Computed values

We ran r2SCAN+rVV10 on Cs₃AuS₂ (R-3c) and found that its effective mass of electrons in the (001) plane is 0.89 m_0 and its me* along c is 0.33 m_0.

We ran r2SCAN on Li₂RaP₂ (I4/mmm) and found that its Vzz at the P nucleus is 12.4 ×10²¹ V/m² and its η of the EFG at P is 0.00.